First-principles data

Calculations on TiSeS4 [No. 10] (-2.4% biaxial strain in the (100) plane) with HSE06+D3 yield a calculated smallest valence-to-conduction band gap at the same k-point of 1.177 eV, a 50th-percentile optical transition energy of 3.534 eV, a strain-induced change in total energy of 14.45 meV/atom and a mean in-plane normal stress in the tension-positive convention of -4.596 GPa.